AgCu4NiBi2 (space group Pm) by DFT (LDA) (remark: doubtful: it includes the strain energy of another functional's geometry) => formation energy 0.2 eV/atom